First-principles data

crystal	space group	system	method	remark	result
Cs2HgF4	I4/mmm	-	N12-SX	-	theoretical smallest direct gap 4.995 eV
AlHf	-	film, in (110) orientation,, thickness ≈ 12 Å, Ta substituted for the outermost Hf	rev-vdW-DF2	-	theoretical band gap 0.00 eV
BMgO₃Rb	P2₁3, no. 198	neutral Bᵢ center, 24-atom supercell	SCAN	-	net spin moment of the cell 1 μB; largest spin moment on one atom 0.122 μB; median energy of the optical transitions 11.69 eV
Na2MgSnSe4	I-4	-	hybrid DFT (HSE06)	-	theoretical band gap 2.66 eV
NiTiZr₂	P4mm, no. 99	-	DFT (r2SCAN)	-	volume 18.1 Å³ per atom
GaPd₂Y₃	P4/mmm, no. 123	-	optPBE-vdW	-	volume 22.3 Å³ per atom
Nb₂PtTi	P4₂/mmc, no. 131	neutral V_{Ti} center, 32-atom supercell	DFT (r2SCAN)	-	density of states within about 0.4 eV of the Fermi level 0.868 states/eV per atom
Ag₃Al	P-6m2, no. 187	(11-20) surface plane, film thickness 5.8 Å	HISS	doubtful: it includes the strain energy of another functional's geometry	surface energy 0.98 J/m²
Cd₅Se₄Te	I-4, no. 82	(100) surface plane, film thickness 19.5 Å	DFT-PBEsol	-	surface energy 0.60 J/m²
Pd₃S₂	R32, no. 155	-	TASK	-	density of states within about 0.2 eV of the Fermi level 0.351 states/eV per atom
CdFHO	Pmn2₁, no. 31	(100) surface plane, film thickness 12.1 Å	hybrid DFT (HSE06)	-	theoretical band gap 3.88 eV
HfS₂Sn	R-3m, no. 166	neutral V_{S} center, 36-atom supercell	HSE12s	-	density of states within about 0.4 eV of the Fermi level 0.408 states/eV per atom
Co₃Fe₂Ni₂	C2/m, no. 12	(100) surface plane, film thickness 3.8 Å	hybrid DFT (HSE06)	-	theoretical band gap 0.00 eV
TiV2Mo	F-43m	(110) surface, 8.6 Å film	HSEsol+SOC	-	theoretical band gap 0.00 eV
Te₄Ti₃	C2/m, no. 12	(110) surface plane, film thickness 7.1 Å	r2SCAN+SOC	doubtful: the gap is so narrow that the bands may be crossed or inverted	theoretical smallest direct gap 0.081 eV
CuGaMg₄	I422, no. 97	Cd_{Mg} center, substitution level 1/16	DFT-PBEsol	-	density of states within about 0.4 eV of the Fermi level 0.375 states/eV per atom
AlCaPt	-	film, in (100) orientation,, thickness ≈ 7 Å, Sn substituted for the outermost Al	DFT (LDA)	-	work function 4.18 eV
Pt₃SSe₇V	Pm, no. 6	neutral Se_{Pt} center (site 3 of 3), 24-atom supercell	r2SCAN+D3(BJ)	-	mean outward shift of the defect site's first shell of neighbours 0.127 Å; largest shift of a host atom 0.176 Å
Zr4AgZn	P4/mmm	-	MACE-MPA-0 (machine-learned potential)	-	formation energy -0.15 eV per atom
MgC2	-	(110) film, about 14 Å thick	WC	-	ionization energy 6.39 eV
Pt5PdCu6	P2/m	Ag substituting for Pt (next to 8 Cu and 4 Pt), 1 in 10	GAM	-	density of states within about 0.4 eV of the Fermi level 0.776 states/eV per atom
HgSe₄Zn₃	Pmn2₁, no. 31	Cd_{Hg} center, substitution level 1/4	DFT (LDA)	-	theoretical widest gap near the Fermi level 0.544 eV; theoretical gap between filled and empty levels 0.544 eV
Ba₄Mg₃Zn	P4/mmm, no. 123	neutral Zn_{Mg} center (next to 8 Ba and 6 Mg), pure-element reservoirs, 32-atom supercell	MACE-MPA-0 (machine-learned potential)	-	formation energy -0.17 eV
Ag₇Au₂Sn₃	Amm2, no. 38	Al_{Sn} center (next to 6 Ag and 6 Sn), substitution level 1/9	r2SCAN+SOC	doubtful: it includes the strain energy of another functional's geometry	substitution energy -0.39 eV